r2SCAN meta-GGA predicts that TiCo4Au (F-43m, #216) has an elastic anisotropy (universal index) of 0.09.
r2SCAN with HSE06 band edges gives the point defect Nb_Ti in Sr5Ti2N6 (C2/c, #15) (under the most favorable growth conditions for the defect) (remark: further charges may be stable) a formation energy at the VBM for charge state +1 of -0.90 eV and a formation energy at the VBM for charge state 0 of 1.05 eV.
r2SCAN meta-GGA predicts that RbPbIO6 (P6322, #182) has a Rb c-axis RMS displacement at 298 K of 0.116 angstrom, a u_rms,⊥c(Rb, 298 K) of 0.148 angstrom, a Pb c-axis RMS displacement at 298 K of 0.131 angstrom, a u_rms,⊥c(Pb, 298 K) of 0.083 angstrom, an I c-axis RMS displacement at 298 K of 0.114 angstrom and a u_rms,⊥c(I, 298 K) of 0.081 angstrom.
HSE06 hybrid DFT gives Sb on Te's site in GeNb2Te4 (P21/c) (site 4e at 0.06 0.01 0.38) an acceptor ionization energy (−/0) of 0.03 eV and a (−/0) charge transition level below the CBM of 0.21 eV.
r2SCAN meta-GGA gives the Yb/InAlAs2(110) interface an interfacial energy per unit area (γ_int) of -2.97 J/m^2.
r2SCAN+rVV10 predicts that I41md NbAs(001) on Pm-3m UO3(110) has an interfacial dipole shift of -0.91 eV.
r2SCAN+rVV10 predicts that BaCuSnP (P4/nmm, #129) has a VLT (10 nm film) of 49 %.
DD-RSH-CAM predicts that the point defect O_N in molybdenum dinitride (P63/mmc, #194) has a (0/+) charge transition level above the VBM of 0.63 eV, a donor ionization energy (0/+) of 0.83 eV, an acceptor ionization energy (−/0) of 0.80 eV and a (−/0) charge transition level below the CBM of 0.66 eV.
HSE06 with spin–orbit coupling predicts that p-type transport in elpasolite Rb2KInF6 has a Seebeck coefficient S at T = 900 K and doping concentration 1e+18 cm⁻³ of 862 uV/K, a Seebeck coefficient S at T = 900 K and doping concentration 1e+19 cm⁻³ of 664 uV/K, a Seebeck coefficient S at T = 900 K and doping concentration 1e+20 cm⁻³ of 465 uV/K and a Seebeck coefficient S at T = 900 K and doping concentration 1e+21 cm⁻³ of 265 uV/K.
r2SCAN meta-GGA gives the 193Ir Mössbauer spectrum of SrIrAl3 (Imma) an iridium quadrupole splitting Δ of -1.58 mm/s, a Vzz(Ir) of -9.71 ×10²¹ V/m² and an EFG asymmetry parameter η at the Ir site of 0.58.
r2SCAN meta-GGA gives CuMg2GaSe4 (I-42m, #121) a h⁺ polaron eff. mass of 1.7 m₀.
r2SCAN+rVV10 predicts that SrAs2S4 (P1, #1) has a one-dimensional rms displacement of Sr atoms at 298 K of 0.131 angstrom, a one-dimensional rms displacement of As atoms at 298 K of 0.130 angstrom and a one-dimensional rms displacement of S atoms at 298 K of 0.139 angstrom.